r2SCAN+rVV10 gives monoclinic Zr₃O₇ [C2/m] a density of 5.39 g/cm³, an energy above competing phases of 69 meV/atom and a cohesive energy of 7.15 eV/atom.
DFT (r2SCAN) gives orthorhombic MoOs₈Ir [Amm2] a net moment of 0.00 μB per atom.